Computed values

Crystal	Symmetry	Functional	Result
Sr$_{2}$Au$_{3}$Ga$_{4}$Si	P-4m2	r2SCAN	ρλ along the worst axis 32.0 ×10⁻¹⁶ Ω m²
LiUCl$_{5}$	C2/c	r²SCAN+U	electric field gradient V$_{zz}$ at Li -0.011 ×10²¹ V/m²; EFG asymmetry parameter η at the Li site 0.76; magnitude of e²qQ/h at the Li site 0.010 MHz; position of the highest-frequency peak in the lithium NQR spectrum 0.006 MHz
SnO$_{2}$Se$_{2}$Cl$_{8}$	C2/c	r²SCAN+rVV10	conduction-band effective mass along b 0.77 m₀; electron effective mass perpendicular to the ab plane 0.99 m₀; electron effective mass along the a axis 2.8 m₀
TmRh4Ge2	Pnma	r2SCAN	Tm 5d PDOS per atom integrated over occupied states 2.0; centre of gravity of the occupied Tm 5d states with respect to the Fermi energy -3.13 eV; Rh 4d PDOS per atom integrated over occupied states 8.4; centre of gravity of the occupied Rh 4d states with respect to the Fermi energy -2.66 eV; Ge 4s PDOS per atom integrated over occupied states 1.3; centre of gravity of the occupied Ge 4s states with respect to the Fermi energy -9.85 eV
C$_{7}$H$_{7}$IO$_{2}$	P2$_{1}$	r²SCAN+rVV10 shifted to the HSE06 gap	n(0) 1.84; electronic part of the relative permittivity (ε$_{el}$) 3.38; refractive index at 589 nm 1.90; optical birefringence (λ → ∞) 0.228; birefringence Δn at 589 nm 0.282; V$_{d}$ 16
K3LiNp2Se6	C2/m	r²SCAN+rVV10	volume 28.6 Å3/atom
RbHf2Br9	P2/c	r²SCAN+rVV10	hole mass 16° off the a-axis 2.9 m₀; hole effective mass along [010] 4.4 m₀; hole effective mass at 16° from the normal to the ab plane 8.2 m₀
Ba$_{2}$SbO$_{2}$SBr	P2$_{1}$/m	r²SCAN+rVV10	calculated band-gap energy 3.00 eV
double perovskite Pr$_{2}$CoTiO$_{6}$	-	r²SCAN+U	mean atoms-in-molecules (AIM) charge on Pr 2.22 e; mean atoms-in-molecules (AIM) charge on Co 1.39 e; mean atoms-in-molecules (AIM) charge on Ti 2.35 e; mean atoms-in-molecules (AIM) charge on O -1.36 e
Na3FeIn2O6	C2/m	r²SCAN+U	mean Na Bader volume 7.9 Å³; mean Fe Bader volume 8.0 Å³; mean In Bader volume 11.7 Å³; mean O Bader volume 14.4 Å³
CaSc$_{6}$Se$_{8}$	Fm-3m	r2SCAN	real dielectric function ε$_{1}$(633 nm) 2.4; optical dielectric constant (imaginary part, 633 nm) 0.87
MgAuF$_{5}$	P-1	r2SCAN	elastic stiffness constant C$_{24}$ -1.0 GPa; elastic stiffness constant C$_{25}$ -2.8 GPa; elastic stiffness constant C$_{26}$ -9.8 GPa; elastic stiffness constant C$_{34}$ 2.9 GPa; elastic stiffness constant C$_{35}$ -11.1 GPa; elastic stiffness constant C$_{36}$ -10.4 GPa
Ca$_{2}$In$_{3}$Bi$_{3}$	Pmmm	r²SCAN+rVV10	mean atoms-in-molecules (AIM) charge on Ca 1.35 e; mean atoms-in-molecules (AIM) charge on In -0.19 e; mean atoms-in-molecules (AIM) charge on Bi -0.71 e
Sc$_{9}$ZrAl$_{2}$	P4/mmm	r2SCAN	plasma energy 1.49 eV; root mean square (RMS) electron velocity on the Fermi surface 1.41 ×10⁵ m/s; resistivity–mean free path product (ρλ) 33.6 ×10⁻¹⁶ Ω m²; smallest principal plasma frequency 1.42 eV; maximum plasma frequency 1.62 eV; electrical resistivity times electron mean free path (ρ·λ) for transport along the best axis 29.1 ×10⁻¹⁶ Ω m²
Y$_{2}$Cu$_{2}$Al	P4/mbm	r2SCAN	imaginary dielectric function ε$_{2}$ (interband only) at 0.5 eV 69; imaginary dielectric function ε$_{2}$ (interband only) at 0.75 eV 38; imaginary dielectric function ε$_{2}$ (interband only) at 1 eV 36; imaginary dielectric function ε$_{2}$ (interband only) at 1.25 eV 28; imaginary dielectric function ε$_{2}$ (interband only) at 1.5 eV 17; imaginary dielectric function ε$_{2}$ (interband only) at 2 eV 15
NiPtTe$_{2}$	R3m	r²SCAN+rVV10	plasma energy 5.66 eV; root mean square (RMS) electron velocity on the Fermi surface 7.43 ×10⁵ m/s; resistivity–mean free path product (ρλ) 11.6 ×10⁻¹⁶ Ω m²; smallest principal plasma frequency 4.47 eV; maximum plasma frequency 6.17 eV; electrical resistivity times electron mean free path (ρ·λ) for transport along the best axis 9.79 ×10⁻¹⁶ Ω m²